Computed values

With hybrid DFT (HSE06), we obtain for AgAl₇ (space group No. 166) a DOS near E_F (about ±0.4 eV) of 0.310 states/eV per atom.

With DFT (r2SCAN), we obtain for Ti substituting for Y in Y2ScGa9 (space group P4/mmm) (1 in 4) (remark: doubtful) a substitution energy E_sub of 1.06 eV.

With hybrid DFT (HSE06), we obtain for the (1 0 0) Ti₂IrGe₂ surface (space group No. 128) (slab thickness = 6.4 Å) a calculated bandgap energy of 0.00 eV.

Calculations on the neutral Cu_In defect in CuInS₂ (space group No. 160) (28-atom cell, chemical potentials of the pure elements) with WC (remark: doubtful: it includes the strain energy of another functional's geometry) yield a defect formation enthalpy ΔH_f of 0.30 eV.

Calculations on the (1 0 0) HgTlCl surface (space group No. 129) (slab thickness = 4.4 Å) with TASK yield a valence band maximum below the vacuum level of 6.14 eV.

With DFT (r2SCAN), we obtain for the I_Br defect in a sheet of C₃NH₅Br (1 of 4 replaced) (remark: doubtful) a valence band maximum below the vacuum level of 6.73 eV.

Calculations on the (11-20) V₂SiN₂S₂ surface (space group No. 187) (slab thickness = 7.5 Å) with DFT (r2SCAN) yield an average distance from each atom to its closest neighbor of 1.966 angstrom, a film thickness measured between the outermost atomic centers of 7.837 angstrom and a shortest interatomic contact of 1.624 angstrom.

Calculations on Zr₄Co₃RuSi₄ (space group No. 2) with DFT (PBEsol) (remark: doubtful: it relaxed to a cell whose proportions differ from the given one's by over 8%) yield a longitudinal sound speed in the polycrystalline material of 6.915 km/s, an aggregate shear-wave velocity V_S of 3.949 km/s and a Debye characteristic temperature from elastic data of 532.3 K.

With DFT (r2SCAN), we obtain for Fe₃CoB₂ (space group No. 42) an atomic volume of 9.0 Å³/atom.

Calculations on the Fe_Pt defect (site 2 of 4) in PtSeTe (space group No. 156) (25% Fe substitution) with r2SCAN+rVV10 yield a unit cell dimension a of 3.866 angstrom, a cell length c of 21.18 angstrom, a ⟨d_NN⟩ (dopant site, 6-fold coordination) of 2.662 angstrom and a change in cell volume per atom of 0.384 %.

Calculations on the (1 1 1) fluorite-type UN₂ surface (slab thickness = 15.1 Å) with hybrid DFT (HSE06) yield a surface energy σ of 1.09 J/m2.

With hybrid DFT (HSE06), we obtain for the (10-10) surface of Y3Pd2Zn (space group P-3m1) (12.8 Å film) a calculated bandgap energy of 0.00 eV.